{"formula": "Hf3S3Sb2(10-11) slab", "sg": "No. 189", "case": "t_film = 10.0 Å", "xc": "DFT-LDA", "calculated band gap [eV]": 0.00}
{"formula": "half-Heusler AuScSn", "xc": "HSE06 hybrid DFT", "calculated band gap [eV]": 0.32}
{"formula": "AlAs3B3Ga2N3", "sg": "No. 189", "xc": "GW (G0W0 from PBE)", "calculated band gap [eV]": 0.74}
{"formula": "CuPt-ordered AlAs2Ga(11-20) slab", "case": "t_film = 8.0 Å", "xc": "HSE06@PBE", "calculated band gap [eV]": 1.67}